Calculated properties

Formula & Space group & Case & Theory & Remark & Result \\
\hline
amorphous Al2O3 with 7.2 OH groups/nm² & - & C atom (bonded to 3 H and Si; C-Si 1.88 Å; one of 2 alike) of intact adsorbed trimethyl(pyrrolidino)silane, coverage 0.90 per nm² & r2SCAN+rVV10 & one small patch, and a learned potential made the glass; the surface is metastable, as it has a lower form; a bond of the surface opens & C-H bond distance 1.09 Å; z coordinate relative to the highest non-hydrogen atom of the slab without adsorbate 2.9 Å \\
beta-Ga2O3 & - & Cr_Ga, on the Ga site with 4 O neighbours at a mean 1.84 Å, net spin 1 μB at charge +2 and 2 μB at charge +1, in a metastable form at charge +1 & HSE06 & such values missed their lab check & photoluminescence linewidth at 0 K for recombination of a conduction-band electron with the defect in charge state +2 0.62 eV \\
α-quartz SiO2 & P3221 & Ge on Si's site next to interstitial O, charge 0, C1 symmetry, atom: the defect's O, with 1 O and 1 Si as neighbours & r2SCAN & - & largest eigenvalue of the on-site force-constant matrix (all other atoms held fixed) 34.9 eV/Å²; second-largest eigenvalue of the single-atom Hessian (all other atoms frozen) 23.5 eV/Å²; smallest eigenvalue of the on-site force-constant matrix with all other atoms held fixed 4.30 eV/Å² \\
Al(CH3)Cl on the Al/Sc-terminated (111) surface of Al3Sc & - & - & rev-vdW-DF2 & - & nearest-neighbor distance from adsorbate Al to surface Al 2.67 Å; minimum bond length from adsorbed-species aluminum to surface scandium 2.97 Å; minimum bond length from adsorbed-species chlorine to surface scandium 2.61 Å; Al–C bond distance in the adsorbate 1.96 Å; C–H bond distance in the adsorbate 1.10 Å; Al–Cl bond distance in the adsorbate 2.28 Å \\
bare beta-Si3N4 (0001) & - & band of the umbrella of CH3 bonded to C (mixed with the wag of CH2 bonded to C and N; 6 modes per cell) at the reacting site after the step Hf(NEtMe)4 → Hf(NEtMe)3* + NEtMe*, 1.5 nm² cell & rev-vdW-DF2 & such values missed their lab check in r2SCAN+rVV10; the product may have lower forms & intensity-weighted harmonic frequency ΣI_iω_i/ΣI_i 1340 cm⁻¹ \\
one Re atom on free-standing pristine monolayer 1H-WSe2 & - & - & r2SCAN+rVV10 & not checked against measurements; a trap on the path costs more to leave & activation energy for penetration of the sheet from the site where it lands 0.06 eV \\
InSb & #216 & Sc_In at the (111) intrinsic stacking fault, charge 0 & r2SCAN (VASP) & not checked against measurements & E_seg at the site nearest the fault plane, negative for binding -0.070 eV; change in the fault energy per 1% of sites (of the In sites, estimated for a dilute random solution) -1.2 mJ/m² \\
amorphous InGaZnO4 of low density (5.53 g/cm³) & - & O atom (neighbours Ga at 1.84 Å (which has 4 O), Ga at 1.85 Å (4 O), Zn at 2.05 Å (5 O); 3.44 Å from the defect) at an O vacancy (charge 0; the missing O was bonded to 2 In and 1 Ga; nearest metals In at 1.5 Å, In at 2.0 Å, Ga at 2.9 Å, Ga at 3.2 Å and In at 3.2 Å), 1 eV broadening, energy scale calibrated to ZnO's measured peak & r2SCAN with half a core hole & not checked against measurements; a learned potential made the glass & oxygen K-edge photoabsorption cross section at peak 1 of 4 1.09 Mb; O K-edge XAS peak cross-section (peak 2 of 4) 1.12 Mb; O K-edge XANES peak cross-section (peak 3 of 4) 0.78 Mb; O K-edge NEXAFS peak height (absolute cross section, 4th of 4 peaks) 0.48 Mb \\
the gas-phase abstraction SiH2Cl2 + O → SiHCl2 + OH & - & - & transition-state theory with Eckart tunneling on CCSD(T)//ωB97X-D3(BJ) & this method's rates of abstraction were about tenfold off measurements & common logarithm of the high-pressure limiting rate coefficient in cm³ molecule⁻¹ s⁻¹ at 100 °C -14.2; common logarithm of the high-pressure limiting rate coefficient in cm³ molecule⁻¹ s⁻¹ at 200 °C -13.6; common logarithm of the high-pressure limiting rate coefficient in cm³ molecule⁻¹ s⁻¹ at 300 °C -13.2; common logarithm of the high-pressure limiting rate coefficient in cm³ molecule⁻¹ s⁻¹ at 400 °C -12.9 \\
AlN & #186 & cleavage fracture on a (10-10) plane decorated with Mg_Al substitutional defects, wurtzite structure, 1.62 Mg per nm² or 1 per 4 primitive cells of the plane, neutral cell, cut between atomic planes 1.79 Å apart, with Al and N outermost on both sides & r2SCAN & - & cleavage stress σ at an opening of 0.25 Å (unrelaxed) 35.6 GPa; cleavage stress σ at an opening of 0.45 Å (unrelaxed) 41.4 GPa; cleavage stress σ at an opening of 0.65 Å (unrelaxed) 39.1 GPa; cleavage stress σ at an opening of 0.9 Å (unrelaxed) 32.1 GPa; cleavage stress σ at an opening of 1.4 Å (unrelaxed) 17.8 GPa; cleavage stress σ at an opening of 2.2 Å (unrelaxed) 5.75 GPa \\
F-terminated Si(100)-(2×1) (one F per dimer atom) & - & Cl atom (bonded to Si of the surface; one of 2 alike) of reacted Cl2 (split into 2 × Cl (on Si)), coverage 0.85 per nm² & r2SCAN on r2SCAN+rVV10 geometries & other products may be lower & ground-state q_Bader(Cl) -0.70 e; Q_Bader of Cl (final state, incl. core-hole charge) 0.03 e; increase in the adsorbate's Bader electron population with the core hole (an overestimate of the charge transfer) 0.25; range of initial-state Cl 2p3/2 core-level shifts among like atoms (max − min) 0.32 eV \\
tungstenite (WS2) & #194 & N_i, with the pure elements as reservoirs & r2SCAN+rVV10 with HSE06 band edges & a lower state may be missing; not checked against measurements & formation energy for EF in the middle of the band gap 2.49 eV; q minimizing the formation energy E_f(q) at EF = Eg/2 above the VBM -1 e \\
Co(0001) with a terrace Cl coverage of 7.1 nm⁻² & - & etch step *CoCl2 + *Cl → CoCl3(g) (the Co is an adatom, and takes Cl from the terrace), 0.84 nm² cell & RPBE//r2SCAN+rVV10 & not checked against measurements & energy barrier from the start of the reaction path 0.11 eV; reverse reaction barrier with the products still adsorbed 0.19 eV \\
bare monoclinic HfO2(-111) & - & ordered monolayer of the carboxylic acid C13H10O2 (R-COOH → RCOO* + H*, R = biphenyl-4-yl, H* on a surface anion), 4.58 molecules per nm², 2 per cell & rev-vdW-DF2 & - & mean number of adsorbate–substrate bonds 1.5 per molecule; average O–Hf bond length (molecule–surface) 2.19 Å \\
Mo(CH3C(CH2)(CH3)N)((CH3)3CN)(N(CH3)2)2 adsorbed on Mo(321) & - & - & r2SCAN+rVV10//rev-vdW-DF2 & the same calculation in rev-vdW-DF2 missed its lab check; some starts fell apart, so it may be short-lived & reaction energy to form it from solid molybdenum and gaseous CH4, NH3 and H2 6.20 eV \\
gas-phase ion-pair formation e⁻ + AlCl2(OEt) → AlCl(OEt)⁺ + Cl⁻ + e⁻ & - & - & PBE0-D3(BJ)//ωB97X-D3(BJ) & not checked against measurements & thermodynamic threshold energy at 0 K 8.61 eV \\